Simulation summary

- Ti3MoAl (Cmcm): r2SCAN reflectance trough wavelength 450 nm, reflectivity at the dip 52 %
- AgNiY$_4$ (F$\bar{4}$3m): r2SCAN reflectance trough wavelength 670 nm, reflectivity at the dip 52 %
- Sr6In2O (Fm-3m): r2SCAN reflectance trough wavelength 520 nm, reflectivity at the dip 43 %
- cubic Laves phase Mg$_2$Pr: r2SCAN reflectance trough wavelength 570 nm, reflectivity at the dip 50 %